Simulation summary

| Formula | Symmetry | Theory | Calculated E_gap [eV] |
|---|---|---|---|
| NaTlSe2S | Cm | rSCAN | 0.95 |